DFT results

Q: What does MACE-MPA-0 (machine-learned potential) give for hexagonal barium digermanide (BaGe$_2$) (space group P6/mmm)?
A: The Hill-averaged shear modulus G$_H$ is 13.57 GPa, the aggregate Young's modulus Y (VRH) is 36.87 GPa, the total energy with respect to the I41/amd structure is 17.74 meV atom⁻¹ and the polycrystalline Poisson's ratio ν (Hill average) is 0.358.